| formula | symmetry | method | remark | bulk over shear modulus | longitudinal sound speed [km/s] | transverse sound speed [km/s] | mean sound speed [km/s] | Debye temperature [K] | minimum lattice thermal conductivity [W/(m K)] |
|---|---|---|---|---|---|---|---|---|---|
| La3Mg3Ga8 | Immm | r²SCAN | metallic, and in good metals electrons carry most of the heat | 1.60 | 4.55 | 2.66 | 2.95 | 316 | 0.71 |